beta-Ga2O3 [C2/m], Li on Ga's site next to S on O's site, charge +1, spin 1/2, on the Ga site with 4 O at a mean 1.84 Å and the O site with 3 Ga at a mean 1.91 Å, about C1 symmetry, nucleus: Li with 4 O at 1.79 to 2.22 Å, 1 S at 2.47 Å and 1 Ga at 2.50 Å, part of the defect, 2.47 Å from the atom with the most spin / hybrid DFT (HSE06) (remark: this charge is never the stable one) / a$_{iso}$(⁷Li): -0.76 MHz / anisotropic ⁷Li hyperfine constant b (A∥ = a + 2b): 1.11 MHz / nuclear quadrupole coupling constant of lithium-7: 0.33 MHz / electric field gradient asymmetry parameter: 0.78 / Voronoi atomic spin population ρ: -0.001 electrons
wurtzite zinc oxide, complex of a Mg dopant on a Zn site and a Li dopant on a Zn site, charge 0, spin 1/2, about Cs symmetry, nucleus: Li with 3 O at 1.88 to 1.89 Å, part of the defect, 2.5 Å from the atom with the most spin / DD-PBE0 on HSE06 geometries / a$_{iso}$(⁷Li): -4.18 MHz / anisotropic ⁷Li hyperfine constant b (A∥ = a + 2b): 1.72 MHz / nuclear quadrupole coupling constant of lithium-7: -0.37 MHz / Voronoi atomic spin population ρ: 0.002 electrons